DFT results

Q: What does HSE06 ΔSCF on r²SCAN+rVV10 geometries give for a surface Al atom (bonded to 3 O, and to O of the adsorbate; 0.3 Å above the adsorbate-free surface's top heavy atom; one of 3 alike) beside intact adsorbed Ti(OMe)4 on bare α-Al₂O₃ (0001) substrate (coverage = 0.73/nm2) (remark: its lab check passed, but had no case like this)?
A: The core-level Al 2p3/2 binding-energy shift (relative to the substrate's own line) is -0.07 eV.

Task: estimate the HSE06 ΔSCF on r²SCAN+rVV10 geometries result for an Al atom (bonded to 3 N, and to O of the surface) of intact adsorbed Al(NMe2)3 on amorphous HfO2 with 6.7 OH per nm² (coverage 0.84 per nm²) (remark: not checked against measurements; one small patch, and a learned potential made the glass; at best metastable, as a reacted form is lower).
Answer: core-level Al 2p3/2 binding-energy shift (relative to Al bonded to 3 N in gaseous Al(NMe2)3) -0.60 eV